{"formula": "amorphous multicomponent oxide with In, Ga and Zn cations in a mole ratio of 3:1:2", "case": "Ga atom (with a share of the trapped electrons; neighbours O at 1.87, 1.97 and 2.01 Å; nearest metal Zn at 2.47 Å; 4.79 Å from the defect) at interstitial H (charge -1; as a hydroxyl; nearest metals Ga at 2.3 Å, Zn at 2.6 Å, In at 2.7 Å, Ga at 2.8 Å and In at 2.8 Å)", "xc": "HSE06 on r2SCAN geometries", "remark": "such values missed their lab check; a learned potential made the glass; it may ionize in a larger cell; metals trap two of the electrons, and in HSE06 such forms are almost never as stable as charge +1", "quadrupole coupling C_Q of ⁷¹Ga [MHz]": -29.1, "field-gradient asymmetry η": 0.39}
{"formula": "the aqueous cleavage of the Si-O bond of Si(OH)3-OPO(OH)2 (a cluster model of phosphosilicate glass) by HF with H3PO4", "case": "3 further explicit waters, etchant at 1 mol/L, its parts already together, associative path", "xc": "PBE0-D3(BJ)/SMD//B3LYP-D4", "remark": "this method missed its lab check", "Gibbs energy of the reactant complex relative to the separated reactants (25 °C) [kJ/mol]": -15.3, "Gibbs energy of the first transition state relative to the separated reactants (Si-F forms and 2 H transfers, 25 °C) [kJ/mol]": 26.9, "Gibbs energy of the intermediate relative to the separated reactants (adduct, 25 °C) [kJ/mol]": -14.7, "Gibbs energy of the second transition state relative to the separated reactants (Si-O breaks, 25 °C) [kJ/mol]": -5.4, "Gibbs energy of the product complex relative to the separated reactants (25 °C) [kJ/mol]": -37.0}
{"formula": "transfer of one hydrogen atom from N2H4* to the surface, leaving NH2NH*, on Ir(111) initially covered with 1.2 EtCp groups/nm²", "case": "1.61 nm² surface supercell", "xc": "harmonic transition-state theory on r2SCAN+rVV10//rev-vdW-DF2", "remark": "the same calculation in rev-vdW-DF2 missed its lab check on clean surfaces' barriers", "log10 of the forward rate constant in s⁻¹ (200 °C)": 6.1, "log10 of the forward rate constant in s⁻¹ (300 °C)": 7.1, "log10 of the forward rate constant in s⁻¹ (400 °C)": 7.8, "log10 of the backward rate constant in s⁻¹ (300 °C, per site at unit coverages)": 5.0}
{"formula": "breaking of the Si-O bond in a cluster model of SiO2, Si(OH)F2-OSiH3, on reaction with OH⁻ in the aqueous phase", "case": "no further explicit solvent waters, etchant at 1 M, associative pathway", "xc": "ωB97M-V/SMD//B3LYP-D4", "remark": "this method missed its lab check; with so few waters the separated reactants lie too high, so the etchant seems too reactive", "electronic energy of the reactant complex relative to the separated reactants [kJ/mol]": -119.8, "electronic energy of the first transition state relative to the separated reactants (Si-O forms and H transfer) [kJ/mol]": -54.1, "electronic energy of the intermediate relative to the separated reactants (adduct) [kJ/mol]": -161.7, "electronic energy of the second transition state relative to the separated reactants (Si-O breaks) [kJ/mol]": -85.2, "electronic energy of the product complex relative to the separated reactants [kJ/mol]": -110.5}
{"formula": "SiCl3–H bond-breaking step SiHCl3* → SiCl3* + H* on Si-terminated NiSi2(111) with 5.2 CH2CHCH2 nm⁻² preadsorbed", "case": "1.15 nm² surface supercell", "xc": "optB88-vdW//rev-vdW-DF2", "remark": "the same calculation in rev-vdW-DF2 missed its lab check on clean surfaces' barriers; the layer has a lower arrangement that the search missed; the surface itself rearranges; the search may have missed a lower arrangement of the layer; no saddle was found on the path; it binds differently on the clean surface", "energy of the proposed path's top less that on the clean surface, both relative to the gas [eV]": 0.34}
{"formula": "single Ar atom on a pristine freestanding 1H-WSe2 monolayer", "xc": "RPBE-D3(0) on r2SCAN+rVV10 geometries", "remark": "r2SCAN+rVV10 missed its lab check on the few such cases measured; bonds of the sheet break open; new bonds form within the sheet; partly strain, at r2SCAN+rVV10's lattice constant", "energy relative to the free gas (at the transition state for passing through) [eV]": 10.40}
{"formula": "amorphous indium gallium oxide with an atomic In:Ga ratio of 3:1", "case": "In atom (bonded to 5 O; to 6 O without the defect; 2.41 Å from the defect) at an O vacancy holding one H (charge +1; as H on metal; the missing O was bonded to 3 In and 1 Ga; nearest metals Ga at 2.0 Å, In at 2.1 Å, In at 2.2 Å, In at 2.4 Å and In at 3.6 Å)", "xc": "HSE06 on r2SCAN geometries", "remark": "such values missed their lab check, which had only other elements; a learned potential made the glass", "quadrupole coupling C_Q of ¹¹⁵In [MHz]": -132}
{"formula": "amorphous multicomponent oxide with In, Ga and Zn cations in a mole ratio of 2:1:1", "case": "O atom (bonded to 2 In and 1 Ga; 3.85 Å from the defect) at an O vacancy with one H 3.7 Å away (charge -1; as H on metal; the missing O was bonded to 1 In, 1 Ga and 1 Zn; the metals nearest to the vacant site are In at 2.2 Å, In at 2.6 Å, Ga at 3.3 Å, Zn at 3.6 Å and Ga at 3.8 Å)", "xc": "LAK on r2SCAN geometries", "remark": "such values missed their lab check; a learned potential made the glass; it may ionize in a larger cell; metals trap two of the electrons, and in HSE06 such forms are almost never as stable as charge +1; includes a lasting rearrangement of the glass", "quadrupole coupling C_Q of ¹⁷O [MHz]": 4.54}
{"formula": "AlH(CH3) adsorbed on Al/Ir-terminated IrAl(110) precovered with 9.8 F per nm²", "case": "1.02 nm² cell", "xc": "rev-vdW-DF2", "remark": "the surface itself rearranges; the layer rearranges into a higher form than its reference, and a lower one may exist; the layer has a lower arrangement that the search missed; the search may have missed a lower arrangement of the layer; may include a further rebuilding of the surface", "net Bader charge on the adsorbate [e]": 1.44, "work function change on adsorption [eV]": -0.60, "highest harmonic wavenumber of the adsorbate [cm-1]": 3033}
{"formula": "[Au(C2H2N3)2]⁻(aq)", "case": "linear, singlet, ligand bound by 2 ring N; ligand, in any protonation state: 1,2,4-triazole", "xc": "ωB97M-V/SMD//B3LYP-D4 with no outer waters", "intrinsic atomic orbital charge on Au [e]": 0.46, "mean intrinsic atomic orbital charge per 1,2,4-triazole ligand [e]": -0.73}
{"formula": "wurtzite GaN", "case": "complex of gallium-site calcium and gallium-site aluminum (Ca_Ga–Al_Ga), charge -1, atom: N with 1 Al at 1.83 Å, 2 Ga at 1.89 to 1.90 Å and 1 Ca at 2.23 Å, 1.8 Å from the defect", "xc": "PBEsol ΔSCF on r2SCAN geometries", "remark": "such values missed their lab check", "core-level N 1s binding-energy shift (relative to the perfect crystal) [eV]": -1.39}
{"formula": "rutile GeO2", "sg": "P4_2/mnm, #136", "case": "germanium-site molybdenum (Mo_Ge), spin-polarized, total moment 2 μB at charge state 0 and 3 μB at charge state -1", "xc": "HISS", "remark": "this method missed its lab check", "transition level above valence band (0/-1) [eV]": 4.13, "transition level below conduction band (0/-1) [eV]": 0.90}
{"formula": "thermal (plasma-free) ALD of Ru on Ru(10-11), Ru(dmbd)(CO)3 + NH3 chemistry", "case": "doses: 10 Pa for 2 s then 100 Pa for 10 s, with 5 s purges, dmbd: 2,3-dimethylbutadiene", "xc": "a mean-field microkinetic model on r2SCAN+rVV10//rev-vdW-DF2 (worse than guessing on published processes)", "remark": "this model missed its lab check; the precursor already loosens a ligand as it lands; the model has no sink for the precursor's carbon, so any that stays limits growth; no sign that the precursor is stable", "highest temperature of the ALD window (scanned from 50 to 400 °C) [°C]": 400}
{"formula": "the 180° domain wall on (100) in tetragonal Pb0.667Sr0.333TiO3", "case": "one random arrangement of 180 sites", "xc": "r2SCAN+rVV10", "remark": "not checked against measurements; its three steps pass no Sr", "mean barrier for the wall to move one step, held flat [mJ/m²]": 29}
{"formula": "amorphous SiO2 surface with 4.1 OH groups per nm²", "case": "band of the C-C stretch of CH3 bonded to C (mixed with the N-C stretch of CH2 bonded to C and N; the lower in wavenumber of 2 such; 2 modes per cell) at the reacting site after the step O-H* + O-Hf(NEtMe)3* → (O)2Hf(NEtMe)2* + HNEtMe (earlier: Hf(NEtMe)4 binds at O-H and loses NEtMe as HNEtMe), 1.5 nm² supercell", "xc": "rev-vdW-DF2", "remark": "one small patch, and a learned potential made the glass; the product may have lower forms", "mean length of the stretching bonds [Å]": 1.530}
{"formula": "cobalt silicide (CoSi2)", "sg": "Fm-3m, #225", "case": "decohesion at a (111) layer of molybdenum atoms substituting for cobalt, fluorite prototype, 2.05 Mo/nm² or 1 per 4 primitive cells in the plane, uncharged cell, cleavage between planes with d = 1.53 Å, Si outermost on both fracture surfaces", "xc": "r2SCAN", "remark": "not checked against measurements", "change in the rigid work of separation per Mo atom (from the pure crystal's) [eV]": -0.40, "peak traction (in rigid separation) [GPa]": 29.0, "relative change in the peak traction (from the pure crystal's) [%]": -5.5}